DFT results

| Crystal | Case | Theory | Remark | Charge state of lowest formation energy over the whole Ge band gap [e] |
|---|---|---|---|---|
| interstitial H near the interface of GeO2 on Ge(111) | 2.2 Å into the amorphous GeO2 from interface 1, bonded to 1 O at charge +1, bonded to 1 O at charge -1 | HISS | one site in one model; shallow levels aren't counted | 1 |